DFT results

1. 24R-carborundum, +1.2% strain applied along the [1-100] axis: non-SCC DFTB (tight binding) energy relative to the unstrained structure 2.011 meV/atom, uniaxial tensile stress (negative in compression) 4.990 GPa
2. AgNbO3 (silver metaniobate) in Cmcm, +0.5% strain applied along the [001] axis: PET-OMAD-S (machine-learned potential) energy relative to the unstrained structure 0.255 meV/atom, uniaxial tensile stress (negative in compression) 1.378 GPa
3. CdS in P63mc, +1.5% biaxial strain in the (10-10) plane, other dimensions held: PET-MAD-S 1.6+D3(BJ) (machine-learned potential) energy relative to the unstrained structure 4.617 meV/atom, avg. in-plane stress (+ = tension) 1.923 GPa
4. NbTi3O8 in Immm, -1.5% (001) biaxial strain: PBEsol energy relative to the unstrained structure 9.555 meV/atom, avg. in-plane stress (+ = tension) -9.477 GPa
5. Ti2CN in R-3m, +1.2% strain applied along the [1-100] axis: PET-OMat-S (machine-learned potential) energy relative to the unstrained structure 1.831 meV/atom, uniaxial tensile stress (negative in compression) 4.949 GPa
6. ordered RuGe0.5Si0.5 in P21, -1% (001) biaxial strain: PBEsol energy relative to the unstrained structure 2.425 meV/atom, avg. in-plane stress (+ = tension) -2.881 GPa
7. Ti3Mo5N8 in Pmm2, +1.5% strain applied along the [001] axis: PET-MAD-S 1.6 (machine-learned potential) energy relative to the unstrained structure 2.230 meV/atom, uniaxial tensile stress (negative in compression) 5.007 GPa
8. wurtzite beryllium selenide, -3% (0001) biaxial strain: MACE-MPA-0 (machine-learned potential) energy relative to the unstrained structure 19.06 meV/atom, avg. in-plane stress (+ = tension) -5.895 GPa